First-principles data

Within r2SCAN+rVV10, C4H18Cl6Hg3N2O2S2 (space group P-1) is found to have an electron mass within layers of 1.1 m_e, an electron density of states mass of 1.4 m_e, an effective density of conduction states at 300 K of 4e+19 per cm³, a distance to the next conduction band of 0.60 eV, a hole mass of 4.2 m_e and a hole mass within layers of 3.5 m_e.
Within r2SCAN+U+rVV10, FeScO₂Br₂ (space group #25) is found to have an electron mass within layers of 14 m_e, an electron density of states mass of 11 m_e, an effective density of conduction states at 300 K of 8.7e+20 per cm³, a distance to the next conduction band of its spin of 0.03 eV, a hole mass of 1.5 m_e and a hole mass within layers of 1.0 m_e.
Na2Sb5O3(SCN)2F9 (space group P-1) was studied in r2SCAN+rVV10, where its electron mass within layers equals 3.2 m_e, its electron density of states mass equals 6.4 m_e, its effective density of conduction states at 300 K equals 4.1e+20 per cm³, its distance to the next conduction band equals 0.01 eV, its hole mass equals 3.5 m_e and its hole mass within layers equals 2.4 m_e.
Within r2SCAN+U+rVV10, NiF₃ (space group #10) is found to have an electron mass within layers of 4.1 m_e, an electron density of states mass of 7.3 m_e, an effective density of conduction states at 300 K of 5e+20 per cm³, a distance to the next conduction band of its spin of 1.59 eV, a distance to the conduction bottom of the other spin of 0.01 eV and a hole mass of 7.6 m_e.
Within r2SCAN+rVV10, ZrGeTeSe₃ (space group #36) is found to have an electron mass within layers of 0.59 m_e, an electron density of states mass of 1.4 m_e, an effective density of conduction states at 300 K of 4.1e+19 per cm³, a distance to the next conduction band of 0.00 eV, a hole mass of 0.63 m_e and a hole mass within layers of 0.61 m_e.
Within r2SCAN+rVV10, GeTe (space group #62) is found to have an electron mass within layers of 1.4 m_e, an electron density of states mass of 0.79 m_e, an effective density of conduction states at 300 K of 1.8e+19 per cm³, a distance to the next conduction band of 1.21 eV, a hole mass of 0.25 m_e and a hole mass within layers of 0.18 m_e. In experiments on GeTe (R3m), the hole mass is 0.3 m_e (2e+20 carriers per cm³, density-of-states).
Within r2SCAN+rVV10, Sn4SeS3 (space group Pmn21) is found to have an electron mass within layers of 0.77 m_e, an electron density of states mass of 0.50 m_e, an effective density of conduction states at 300 K of 8.8e+18 per cm³, a distance to the next conduction band of 0.38 eV, a hole mass of 0.91 m_e and a hole mass within layers of 1.1 m_e.
SrEuBr₄ (space group #10) was studied in r2SCAN+rVV10, where its electron mass within layers equals 0.54 m_e, its electron density of states mass equals 0.36 m_e, its effective density of conduction states at 300 K equals 5.4e+18 per cm³, its distance to the next conduction band of its spin equals 0.06 eV, its distance to the conduction bottom of the other spin equals 0.28 eV and its hole mass within layers equals 38 m_e.